First-principles data

crystal, space group, case, functional, volume per atom [Å³ per atom]
HfTiS4, P-3m1, periodic 2/2 multilayer, rVV10, 21.2
ScCu2Ag2Sn, P-4m2, 2 + 2 superlattice, r2SCAN, 17.3